First-principles data

- Pd2BiTe3 [P-3m1], As substituting for Bi, 1 in 6: PET-OMAD-S (machine-learned potential) ΔE<sub>sub</sub> 0.43 eV